HSE06 + SOC predicts that hole carriers in yttrium phosphate (#14) (remark: The holes are so heavy that they may hop rather than move in bands, which the calculation assumes) has a Seebeck coefficient at 900 K and a carrier concentration of 1e+18 cm⁻³ of 818 μV K⁻¹, a Seebeck coefficient at 900 K and a carrier concentration of 1e+19 cm⁻³ of 620 μV K⁻¹, a Seebeck coefficient at 900 K and a carrier concentration of 1e+20 cm⁻³ of 421 μV K⁻¹ and a Seebeck coefficient at 900 K and a carrier concentration of 1e+21 cm⁻³ of 222 μV K⁻¹.
r2SCAN + SOC gives hole carriers in beta-zinc molybdate a Seebeck coefficient at 900 K and a carrier concentration of 1e+18 cm⁻³ of 849 μV K⁻¹, a Seebeck coefficient at 900 K and a carrier concentration of 1e+19 cm⁻³ of 650 μV K⁻¹, a Seebeck coefficient at 900 K and a carrier concentration of 1e+20 cm⁻³ of 452 μV K⁻¹ and a Seebeck coefficient at 900 K and a carrier concentration of 1e+21 cm⁻³ of 254 μV K⁻¹.
HSE06 + SOC predicts that hole carriers in LTB (#110) (remark: The holes are so heavy that they may hop rather than move in bands, which the calculation assumes) has a Seebeck coefficient at 900 K and a carrier concentration of 1e+18 cm⁻³ of 809 μV K⁻¹, a Seebeck coefficient at 900 K and a carrier concentration of 1e+19 cm⁻³ of 611 μV K⁻¹, a Seebeck coefficient at 900 K and a carrier concentration of 1e+20 cm⁻³ of 412 μV K⁻¹ and a Seebeck coefficient at 900 K and a carrier concentration of 1e+21 cm⁻³ of 209 μV K⁻¹.
r2SCAN + SOC predicts that hole carriers in Al2CS (#122) has a Seebeck coefficient at 900 K and a carrier concentration of 1e+18 cm⁻³ of 799 μV K⁻¹, a Seebeck coefficient at 900 K and a carrier concentration of 1e+19 cm⁻³ of 601 μV K⁻¹, a Seebeck coefficient at 900 K and a carrier concentration of 1e+20 cm⁻³ of 404 μV K⁻¹ and a Seebeck coefficient at 900 K and a carrier concentration of 1e+21 cm⁻³ of 215 μV K⁻¹.